Q: What does r²SCAN on HSE06 geometries give for P on Al's site in alpha-Al2O3 (space group R-3c) (charge -1, spin 1/2, about C3 symmetry, nucleus: Al with 6 O at 1.85 to 1.99 Å, 4.62 Å from the atom with the most spin, mean of 3 alike)?
A: The ²⁷Al quadrupolar coupling constant is 2.34 MHz and the ∫(ρ↑ − ρ↓) dV over the atom's Voronoi cell is 0.001 electrons.

Q: What does DD-PBE0 on HSE06 geometries give for As on N's site in wurtzite AlN (space group P63mc) (charge +3, spin 1/2, about C1 symmetry, nucleus: Al with 4 N at 1.87 to 1.97 Å, 3.13 Å from the atom with the most spin)?
A: The ²⁷Al quadrupolar coupling constant is 8.46 MHz and the ∫(ρ↑ − ρ↓) dV over the atom's Voronoi cell is 0.004 electrons.